DFT results

crystal, space group, case, measured, functional, remark, CBM effective mass [m_0]
CsCl-type KI, -, +0.8% (110) biaxial strain, "unstrained KI (Fm-3m): electron mass = 0.536 m_e (polaron mass, low temperature, cyclotron resonance)", LDA, -, 0.27
W₂Mo₂S₇Se, "P3m1, No. 156", -, -, r2SCAN, -, 0.69
GeHf₅N₈, "Pm, No. 6", -, -, r2SCAN, doubtful, 0.45
BaMg2PAs, P4mm, -, -, r2SCAN, -, 0.38
ZnSiO3, Imm2, started as Imm2, -, PBEsol, -, 0.33
TiGeSi2O8, P3m1, at 20 GPa, -, rSCAN, -, 0.86
Gd₂O₂Se, "P-3m1, No. 164", -2.4% strain applied along the [0001] axis, -, PBE, -, 1.65
SrI₂, "Fm-3m, No. 225", +3% (001) biaxial strain, -, r2SCAN, doubtful, 0.54
Sc₂GaAlO₆, "R3, No. 146", -, -, r2SCAN, doubtful, 0.79
In₄GaAlN₆, "Cm, No. 8", -2.4% strain applied along the [100] axis, -, r2SCAN, -, 0.11
Mg₄AsBr₅, "P-62m, No. 189", -, -, PBEsol, -, 0.24
MgGeSi₂O₆, "R3, No. 146", -, -, rev-vdW-DF2, -, 1.18
delafossite CuAlO₂, "R-3m, No. 166", +1.6% (0001) biaxial strain, -, PBEsol, -, 0.68
In3Al2As5, I-4m2, -, -, AM05, -, 0.03
ordered WS₁.₇₅Se₀.₂₅, "P3m1, No. 156", -3% strain applied along the [11-20] axis, -, GFN1-xTB (tight binding), doubtful: it relaxed to a cell whose proportions differ from the given one's by over 8%, 1.07
MnGeO₃ ilmenite, -, -, -, PBEsol, -, 0.31
CsBi, P21/c, -, -, r2SCAN, -, 0.55
Li₂HfWO₆, "C2, No. 5", -1.6% strain applied along the [001] axis, -, PBE, doubtful, 2.51
LaY₅Al₂O₁₂, "Cm, No. 8", -, -, r2SCAN, -, 0.57
thortveitite-type Zn₂V₂O₇, -, +3% (010) biaxial strain, -, PBE+U, -, 1.32
Sr2SeSO2, Cc, +1% biaxial strain in the (001) plane, -, PBEsol, -, 0.76
MgCd₂S₃, "P6₃mc, No. 186", "+2% biaxial strain in (10-10), no Poisson relaxation", -, PBE, -, 0.17
K₂NaGaAs₂, "Ibam, No. 72", -, -, PBEsol, -, 0.12
CdB2ZrO6, R-3, -, -, PBEsol, -, 0.60
Pb2BiTaO6, Pmm2, -, -, rVV10, -, 0.53
AlB3N4, Imm2, -, -, PBE+D3(BJ), -, 0.66
HfSi₃C₄, "P3m1, No. 156", under 1.5 GPa pressure, -, PBE, -, 0.45
In₂Ga₂P₃Sb, "Amm2, No. 38", -, -, LAK, doubtful: the gap is so narrow that the bands may be inverted, 0.11
cubic Sb₂O₃, -, +0.5% (001) biaxial strain, -, r²SCAN+D4, -, 0.57
Mg₂SnO₄, "Pbam, No. 55", -, -, RPBE, -, 0.28
Na₂BiSbO₆, "R3, No. 146", -, -, LDA, -, 0.69
CSi₅N₈, "F-43m, No. 216", -, -, GFN1-xTB (tight binding), -, 0.57